Simulation summary

compound  symmetry  case  theory  result
TiTaW2Co12  Amm2  -  DFT-PBEsol  longest distance from Ti to its first shell of neighbours 2.526 Å
ZrTi2Zn2Sn2  Fmmm  -1% biaxial strain in the (010) plane  DFT-PBE  longest distance from Ti to its first shell of neighbours 2.870 Å; strain normal to the (010) plane 0.453 %